DFT results

crystal  case  theory  remark  Pd 3d5/2 binding energy (referenced to the Fermi level, calibrated to one measured line) [eV]  Pd 3d5/2 binding energy shift relative to the substrate peak [eV]
clean (111) surface of palladium  surface Pd atom (bonded to 9 Pd, and to 2 C of the adsorbate; 0.1 Å above the adsorbate-free surface's top heavy atom; one of 2 alike) beside reacted MgCp2 (split into C5H5Mg (on Pd) and C5H5 (on Pd)), 0.95 nm⁻² coverage  RPBE ΔSCF on r²SCAN+rVV10 geometries  its lab check passed, but had no case like this; other products may be lower  335.72  0.63